{"compound": "the reaction CH3C(C)CH2* → CH3C(C)CH* + H* on Ru(10-15)", "method": "rev-vdW-DF2", "remark": "not checked against measurements", "reaction energy (each species adsorbed separately) [eV]": -0.33}
{"compound": "Mo(110) surface, no adsorbates or surface termination groups", "system": "reaction F* + SiMe3* → SiMe3F (ligand's removal by a reducing agent's fragment; following SiMe3F → SiMe3* + F*; the grafted Si is bonded to three Mo of the surface), 1.12 nm² cell", "method": "RPBE//r2SCAN+rVV10", "remark": "not checked against measurements", "reaction energy (to the separated products) [eV]": -0.21, "reaction energy (to the adsorbed products, before desorption) [eV]": 0.03, "desorption energy of the gaseous product [eV]": -0.23}